Hf4TaNbAl2 (space group Amm2)
functional: DFT (r2SCAN)
formation energy: -0.22 eV per atom

CuNOF$_4$ (space group Cc, monoclinic)
functional: r²SCAN+rVV10
shear modulus of elasticity: 13 GPa
E-modulus: 34 GPa

Ca$_2$Na$_2$N (0001) surface (space group R-3m, rhombohedral)
functional: r²SCAN+rVV10
E$_{surf}$: 0.42 J/m2

Zr6Ta2Ir5Ag3Sn6Ge2 (space group I-43m)
functional: HSEsol
calculated bandgap energy: 1.12 eV